Simulation summary

With rev-vdW-DF2, we obtain for Ti(cyclo[CCHCHCHCH]) adsorbed on N/Ti-terminated TiN(100) a shortest bond from adsorbate Ti to surface N of 1.96 Å, a shortest bond from adsorbate Ti to surface Ti of 2.91 Å, a shortest bond from adsorbate C to surface Ti of 2.18 Å, a longest Ti-C bond length within the adsorbate of 2.43 Å and a longest C-C bond length within the adsorbate of 1.45 Å.